First-principles data

Calculations on Y4InSi3 (space group Pmm2) with r2SCAN yield a computed bandgap of 0.00 eV.
Calculations on Au$_2$ZrGa (space group I4/mmm) with r2SCAN yield a computed bandgap of 0.00 eV.
With r2SCAN, we obtain for Y$_4$ScRh$_5$ (space group P4/mmm) a computed bandgap of 0.00 eV.
Calculations on K2HgSnI6 (space group R3) with r²SCAN+rVV10 yield a computed bandgap of 1.66 eV.
Calculations on FrMn(SeO$_4$)$_2$ (space group C2/m) with HSE06 yield a computed bandgap of 2.79 eV.
With r²SCAN+rVV10, we obtain for CsCu$_2$IBrCl (space group P2$_1$/m) a computed bandgap of 2.39 eV.
Calculations on C$_{13}$H$_{11}$NNiO$_6$ (space group P-1) with HSE06 yield a computed bandgap of 4.12 eV.
With r²SCAN+rVV10, we obtain for Bi2SnSe4 (space group R-3m) a computed bandgap of 0.57 eV.
Calculations on LiZn$_4$As$_3$ (space group R-3m) with HSE06 yield a computed bandgap of 0.70 eV.
Calculations on C$_{15}$H$_{16}$N$_5$O$_3$ (space group P-1) with HSE06 yield a computed bandgap of 2.24 eV.
With r²SCAN+rVV10, we obtain for NaLi2PuBr6 (space group R3) a computed bandgap of 1.11 eV.
With r²SCAN+rVV10, we obtain for Hg$_3$S$_2$ICl (space group C2/m) a computed bandgap of 1.71 eV.
Calculations on CrGeOS (space group Imm2) with HSE06 yield a computed bandgap of 0.00 eV.
With HSE06, we obtain for Ba$_4$BiBr$_3$ (space group Cmmm) a computed bandgap of 0.00 eV.
Calculations on VCrCoGa (space group F-43m) with HSE06 yield a computed bandgap of 0.00 eV.
With HSE06, we obtain for Na$_4$GeSe$_4$·14H$_2$O (space group C2) a computed bandgap of 3.43 eV.
Calculations on Ba2IrN (space group P4/mmm) with HSE06 yield a computed bandgap of 0.00 eV.
With HSE06, we obtain for Tl2GeOS2 (space group P-1) a computed bandgap of 2.77 eV.
Calculations on C$_{12}$H$_{26}$Br$_2$CaN$_6$O$_8$ (space group P-1) with HSE06 yield a computed bandgap of 5.53 eV.
Calculations on Ba$_2$MgUS$_6$ (space group P2$_1$/c) with HSE06 yield a computed bandgap of 2.03 eV.
With HSE06, we obtain for Ra$_2$ScOsO$_6$ (space group Fm-3m) a computed bandgap of 1.77 eV.
Calculations on V4ZnAl (space group P4/mmm) with r2SCAN yield a computed bandgap of 0.00 eV.
With r2SCAN, we obtain for PdCu2Zn8 (space group Imm2) a computed bandgap of 0.00 eV.
Calculations on PtCOCl$_2$ (space group P4$_2$/m) with r²SCAN+rVV10 yield a computed bandgap of 1.78 eV.
With HSE06, we obtain for Pd$_2$Au$_2$Zn (space group I4/mmm) a computed bandgap of 0.00 eV.
Calculations on V$_6$PtGa$_5$ (space group Immm) with r2SCAN yield a computed bandgap of 0.00 eV.
Calculations on Sr$_2$TeCl$_2$ (space group P-3m1) with HSE06 yield a computed bandgap of 3.87 eV.
With HSE06, we obtain for rhombohedral KBa₃US₆ (space group R3̄c, #167) a computed bandgap of 2.73 eV.
With HSE06, we obtain for LiTl$_2$PdF$_6$ (space group I4/mmm) a computed bandgap of 2.19 eV.
With r²SCAN+U, we obtain for Ca3Fe2Zr2SiO12 (space group I41/acd) a computed bandgap of 3.26 eV.
Calculations on Ca3Pt (space group Pnma) with r2SCAN yield a computed bandgap of 0.00 eV.
Calculations on Ag2Sc2TiS6 (space group P-31m) with HSE06 yield a computed bandgap of 1.26 eV.